Simulation summary

r²SCAN gives Pd4Cu3As (#139) a Vzz at the As nucleus of 4.42 ×10²¹ V/m², an EFG asymmetry parameter η at the As site of 0.00, an unsigned quadrupole coupling constant (QCC) of As of 33.2 MHz and a position of the highest-frequency peak in the arsenic NQR spectrum of 16.6 MHz.